| crystal | symmetry | functional | remark | energy of mixing from Ba2IrCuO6 and Ba2IrCuS6 in the I4/m structure [meV/atom] |
|---|---|---|---|---|
| Ba2IrCuS4O2 | C2/m | DFT-LDA | doubtful: it includes the strain energy of another functional's geometry | 38.29 |